Task: estimate the r2SCAN+rVV10 result for orthorhombic antipolar Hf$_{0.5}$Zr$_{0.5}$O$_{2}$ (space group No. 61, Pbca) containing lead on 3.12% of its cation sites and charge-balancing oxygen vacancies on 1.56% of its O sites (stress-free, Zr$_{16}$Hf$_{15}$PbO$_{63}$ SQS supercell, one configuration) (remark: not checked against measurements).
Answer: smallest pseudocubic lattice constant 5.008 Å, length of the middle pseudocubic axis 5.088 Å and max(a$_{pc}$, b$_{pc}$, c$_{pc}$) 5.255 Å

Q: What does RPBE at r2SCAN's lattice give for N on O's site next to interstitial H in HfO2 (Pca21) (charge 0, at a 3-fold site of O, C1 symmetry, local vibrational mode: the 2nd highest of 3, a bend or wag of H across its bond to N)?
A: The ω$_{harm}$ is 929 cm^-1.

Q: What does r2SCAN+rVV10 give for an isolated slab with 7 metal-atom layers built from bulk P21/c Hf$_{0.5}$Zr$_{0.5}$O$_{2}$ in the (001) orientation (clean surfaces, Hf and Zr occupying alternate lattice planes) (remark: not checked against measurements)?
A: The effective coordination number (ECN) in cation layer 7, counting from the face with higher E$_{vac}$ is 4.9.

Task: estimate the B2GP-PLYP-D3(BJ)//ωB97X-D3(BJ) result for gaseous WCl2(OH) (name: dichloro(hydroxo)tungsten) (remark: not checked against measurements; a ground state's spin is unsure).
Answer: adiabatic ionization energy (AIE) 7.58 eV, EA_adiab 1.30 eV and negative-ion vertical detachment energy 1.41 eV

Task: estimate the B2GP-PLYP-D3(BJ)//ωB97X-D3(BJ) result for the gas-phase dissociative ionization e⁻ + Pd(allyl)H → Pd(allyl)⁺ + H + 2 e⁻ (remark: not checked against measurements).
Answer: thermochemical threshold at 0 K 8.97 eV

Task: estimate the r2SCAN meta-GGA result for a Zn atom (bonded to 4 O; 3.89 Å from the defect) at interstitial H (charge -1; as H on metal; nearest metals In at 1.8 Å, Ga at 2.2 Å, Zn at 2.3 Å, In at 3.1 Å and In at 3.3 Å) in amorphous indium gallium zinc oxide with an atomic ratio of In:Ga:Zn = 3:1:2 (remark: such values missed their lab check; a learned potential made the glass; usually not the lowest form at this charge).
Answer: zinc-67 quadrupolar coupling C_Q 25.3 MHz and EFG tensor asymmetry 0.30

Q: What does optB88-vdW//rev-vdW-DF2 give for the (110) surface of Al3Sc (Pm-3m) (outer planes as cut: Al2/AlSc/Al2/AlSc at depths of 0.0/1.4/2.9/4.3 Å) (remark: not checked against measurements)?
A: The specific surface energy (at mid-range chemical potentials) is 1.38 J m⁻².

Task: estimate the RPBE-D3//r2SCAN+rVV10 result for acetic acid adsorbed on GaN(0001), with OH on three in four of the top Ga atoms and H2O on the rest (intact molecule, surface coverage 0.95 nm^-2) (remark: not checked against measurements; the slab has an unscreened polarization field; the surface is metastable, as it has a lower form).
Answer: E$_{ad}$ (negative values indicate attraction to the surface) -0.64 eV

Q: What does transition-state theory on HSE06-D3(BJ)//r2SCAN+rVV10 give for HfCl4 adsorbed on a full inhibitor layer of acetylacetone (enol) (bound by Hacac + OH* → C5H7O2* + H2O; 3.1 per nm²) on amorphous Ta$_{2}$O$_{5}$ with 4.7×10¹⁴ OH/cm² (1.27 nm² supercell) (remark: not checked against measurements; one patch of a glass that a learned potential made; the slab has a lower form; with estimated vibrations)?
A: The Arrhenius E$_{a}$ for molecular desorption at 250 °C is 1.87 eV, the 150 °C rate constant for desorption as the intact molecule, as log10(k/s⁻¹) is -4.4, the 250 °C rate constant for desorption as the intact molecule, as log10(k/s⁻¹) is -0.1 and the 350 °C rate constant for desorption as the intact molecule, as log10(k/s⁻¹) is 2.8.

Q: What does HSE06 on r2SCAN+rVV10 geometries give for an isolated slab with 8 metal-atom layers built from bulk P21/c ZrO$_{2}$ in the (-101) orientation (each face with 1 O exchanged for NH per 35 Å²) (remark: not checked against measurements; sensitive to the arrangement of H; the k-mesh can miss a band edge)?
A: The depth of the bulk conduction band minimum below the mean vacuum level of the two faces is 1.79 eV.

Q: What does RPBE ΔSCF on r2SCAN+rVV10 geometries give for a C atom (bonded to 3 H and Si; one of 3 alike) of intact adsorbed SiHMe3 on p(2×1)-O/Mo(110) (0.5 ML, threefold hollow) (adsorbate coverage of 0.89 per nm²) (remark: its lab check passed, but had no case like this; at best metastable, as a reacted form is lower; the hole is probably overscreened in this small cell)?
A: The C 1s BE (vs. E$_{F}$, one-point calibration to experiment) is 284.33 eV.

Task: estimate the r2SCAN+rVV10 result for the etch step *AlF + *F → AlF2(g) (the Al is an adatom, and takes F from the terrace) on RuAl(110) with 9.0 F per nm² on its terrace (1.00 nm² cell) (remark: not checked against measurements; its electronic state is in doubt; r2SCAN+rVV10's magnetism here may be an artefact; the open-shell product is less sure).
Answer: max_(i<j) (E$_{j}$ − E$_{i}$) along the reaction path, including desorption 3.07 eV

Q: What does HSE06 hybrid DFT give for Os on Si's site in α-quartz SiO2 (P3221) (net spin 1 μB at charge +1 and 0 μB at charge 0) (remark: the spin is unsure; such energies were too low in their lab check)?
A: The classical (Franck-Condon) emission energy for radiative electron capture at charge +1 is 3.52 eV, the vertical optical ionization energy, electron to the conduction band, initial charge state 0 is 5.78 eV, the E$_{em}$ for hole capture at q = 0 (vertical, if radiative) is 2.04 eV and the E$_{opt}$ (vertical), hole photoionization to the valence band from charge +1 is 4.30 eV.

Q: What does r2SCAN+rVV10 give for rock salt GaN with Mg on 8.33% of the cation sites and Nb on 4.17% of the cation sites (stress-free, one quasi-random Ga42Mg4Nb2N48 cell) (remark: not checked against measurements)?
A: The a lattice parameter is 4.235 Å.

Q: What does r2SCAN molecular dynamics give for one impact of a neutral 8 eV He atom on W(100) without adsorbates (0° off-normal, 0 K slab, initial line of flight 1.19 Å from W in the top layer and 1.11 Å from W at z = 1.5 Å, depth z positive into the slab from the outermost host atom) (remark: one trajectory, not a mean)?
A: The kinetic energy of the impinging particle at a simulation time of 24 fs is 3.80 eV, the kinetic energy of the impinging particle at a simulation time of 33.9 fs is 4.22 eV, the kinetic energy of the impinging particle at a simulation time of 46.2 fs is 6.66 eV, the kinetic energy of the impinging particle at a simulation time of 56.7 fs is 7.46 eV and the kinetic energy of the impinging particle at a simulation time of 63.5 fs is 7.51 eV.

Q: What does harmonic transition-state theory on rev-vdW-DF2 give for the reaction HCOOH* → HCO* + OH* on Ru(0001) precovered with 1.3 (EtCp) per nm² (1.59 nm² cell) (remark: this method missed its lab check on clean surfaces' barriers; any barrier to entering the layer is left out)?
A: The log10(reaction probability per collision from the gas) at 300 °C, site blocking by the layer ignored is -0.1.

Q: What does r2SCAN-D4//ωB97X-D3(BJ) give for gaseous Nb(OMe)2 (name: dimethoxoniobium) (remark: not checked against measurements)?
A: The vertical ionisation energy (VIE) is 7.01 eV, the adiabatic ionization energy (AIE) is 6.97 eV, the EA_vert is 0.21 eV, the EA_adiab is 0.25 eV and the negative-ion vertical detachment energy is 0.24 eV.

Q: What does r2SCAN meta-GGA give for InGaZnO4 (R3m) with Sn on 4% of the Ga sites (4.9×10²⁰ cm⁻³) (crystal with Ga and Zn in separate layers, periodic array of neutral dopants, at the undoped r2SCAN lattice, site symmetry 3m) (remark: not checked against measurements)?
A: The average bond length around Sn is 2.010 Å, the shortest distance from Sn to an atom in its first coordination shell is 1.999 Å, the longest bond distance from Sn to its first coordination shell is 2.036 Å, the distance of Sn from the ideal lattice position is 0.01 Å and the average bond length of the replaced host atom before doping is 1.932 Å.

Task: estimate the LAK on r2SCAN+rVV10 geometries result for 2H-MoS$_{2}$ (P63/mmc) with 12.5% of the Mo atoms replaced by V (2.3×10²¹ cm⁻³) (layered bulk, neutral dopants in a periodic supercell, undoped r2SCAN+rVV10 lattice parameters, without SOC) (remark: the same calculation in HSE06 missed its lab check).
Answer: Drude optical mass parallel to c for the rigid valence bands of the undoped host with the same number of holes 1.14 m_0 and optical (conductivity) effective mass of holes normal to the c axis (undoped host, RBA, same carrier density) 0.899 m_0

Task: estimate the rev-vdW-DF2 result for Ti(CH3NCH2)(N(CH3)2)Cl2 adsorbed on Si/Ti-terminated C54-TiSi2(131) (axes a < b < c) (remark: this method missed its lab check).
Answer: energy of formation from Ti(s), CH$_{4}$(g), NH$_{3}$(g), HCl(g) and H$_{2}$(g) -3.13 eV

Task: estimate the rev-vdW-DF2//r2SCAN+rVV10 result for the reaction RuCp2 → C10H9Ru* + H* (by C-H scission, on the surface's metal atoms; RuCp2 = bis(cyclopentadienyl)ruthenium) at a full inhibitor layer of acetic acid (bound by AcOH → C2H3O2* + ½ H2; 5.6 per nm²), less one molecule per cell, on clean (100) surface of TiN (1.78 nm² supercell) (remark: not checked against measurements; from a constrained structure, not a true saddle).
Answer: TS energy relative to separated reactants 0.64 eV, E$_{a}$ from the adsorbed state 1.56 eV and change in transition-state energy due to the inhibitor (inhibited − uninhibited, most favorable site on each) -0.19 eV

Task: estimate the scalar-relativistic MP2 result for a two-atom system of uncharged Na and K in free space (pair energy minus the sum of the isolated-atom energies, lowest state found) (remark: not checked against measurements).
Answer: interaction energy ΔE$_{int}$ at 1.5 Å 10.06 eV, interaction energy ΔE$_{int}$ at 1.6 Å 6.993 eV, interaction energy ΔE$_{int}$ at 1.8 Å 3.504 eV, interaction energy ΔE$_{int}$ at 2 Å 1.839 eV, interaction energy ΔE$_{int}$ at 2.2 Å 0.956 eV and interaction energy ΔE$_{int}$ at 2.4 Å 0.420 eV

Task: estimate the LAK on r2SCAN geometries result for an In atom (neighbours O at 2.04, 2.04, 2.05 and 2.07 Å; nearest metal Zn at 3.21 Å; 3.02 Å from the defect) at an O vacancy (charge +1; the missing O was bonded to 2 In and 1 Ga; nearest metals In at 2.3 Å, In at 2.4 Å, Ga at 2.9 Å, In at 3.0 Å and Zn at 3.4 Å) in amorphous indium gallium zinc oxide with an atomic ratio of In:Ga:Zn = 2:3:1 (remark: a learned potential made the glass; it may ionize in a larger cell; this form is never the stable one in HSE06).
Answer: s-projected atomic spin population (PAW sphere) 0.005 electrons, α minus β p-electron population in the atom's PAW sphere -0.001 electrons and atomic d spin population ρ$_{d}$ within the PAW radius 0.000 electrons

Q: What does r2SCAN + one-dimensional multiphonon theory with HSE06 coupling give for Y on Si's site in diamond cubic Si (Fd-3m) (net spin 1 μB at charge 0 and 0 μB at charge -1) (remark: from an extrapolated curve; other routes probably dominate; such values missed their lab check badly, and real capture can be far faster)?
A: The σ$_{p}$ (direct multiphonon, 300 K, q = -1) is 2.2e-16 cm².